formula; system; theory; remark; result
(0001) surface of AlN with three fluorine atoms for every four outermost aluminum atoms; "surface Al atom (bonded to 3 N and F; 1.8 Å below the adsorbate-free surface's top heavy atom) beside intact adsorbed ZrCl4, adsorbate coverage of 1.00 per nm²"; HSE06 ΔSCF on r2SCAN+rVV10 geometries; "its lab check passed, but had no case like this; the slab has an unscreened polarization field; the slab's own field lowers the top's lines by roughly 0.55 eV against the substrate's; its calibration, in a metal, may not carry over; a bond of the surface opens"; core-level Al 2p3/2 binding energy (from the vacuum level of the adsorbate-free surface, calibrated to one measured line) 80.93 eV
pristine aluminum (111) substrate; "surface Al atom (bonded to 8 Al, and to N of the adsorbate; 0.1 Å above the adsorbate-free surface's top heavy atom; one of 2 alike) beside intact adsorbed NO, adsorbate coverage of 0.91 per nm²"; PBEsol ΔSCF on r2SCAN+rVV10 geometries; "its lab check passed, but had no case like this; at best metastable, as a reacted form is lower"; "core-level Al 2p3/2 binding energy (from the Fermi level, calibrated to one measured line) 72.78 eV; core-level Al 2p3/2 binding-energy shift (relative to the substrate's own line) 0.13 eV"